Calculated properties

interstitial H near the interface of amorphous Al2O3 on ZnO(11-20) (d = 0.8 Å from interface 1 into ZnO, 1 O bond(s) for q = +1, 2 Zn bond(s) for q = -1) was studied in HSE06 (remark: one site in one model; a metastable level; this method missed its lab check), where its thermodynamic charge transition level ε(0/-1) referenced to the ZnO valence band maximum equals 1.37 eV, its E_CBM(ZnO) − ε(0/-1) equals 1.15 eV, its thermodynamic transition level ε(0/-1) relative to the valence band maximum of amorphous Al₂O₃ equals 1.10 eV and its E_c − E(0/-1), amorphous Al₂O₃ equals 4.34 eV.